Calculated properties

the reaction cyclo[C(CH(CH3)2)CH2CH2CH(CH3)CH2CH2]* → cyclo[C(CH(CH3)2)CH2CH2CH(CH3)CH2CH]* + H* on Ru(10-15) was studied in harmonic transition-state theory on optB88-vdW//rev-vdW-DF2 (remark: the same calculation in rev-vdW-DF2 missed its lab check on barriers), where its decadic logarithm of the forward rate coefficient in s⁻¹ at 200 °C equals 12.4, its decadic logarithm of the forward rate coefficient in s⁻¹ at 300 °C equals 12.5, its decadic logarithm of the forward rate coefficient in s⁻¹ at 400 °C equals 12.6 and its log₁₀(k_−1/s⁻¹), reverse step, per site with θ = 1 for each reacting adsorbate, T = 300 °C equals 5.1.